Formula	System	Functional	Remark	⟨d_M–O⟩ for μ_3-O at the lower-E_vac surface [angstrom]	avg. O Bader charge (bound to 3 cations, lower-E_vac face) [e]
free-standing SnO2 in the rutile structure (P42/mnm, (100) slab, thickness = 6 cation layers)	2×1 slab, 2 NH replacing as many O per surface per 30 Å² cell	r²SCAN+rVV10	not checked against measurements; sensitive to the arrangement of H	2.06	-1.30